Computed values

DFT-r2SCAN run on Y5Ga3 (C2/m, No. 12), V_Y[0] (site 4 of 4), 32-atom supercell, Y-rich conditions finished: defect formation energy = 2.8 eV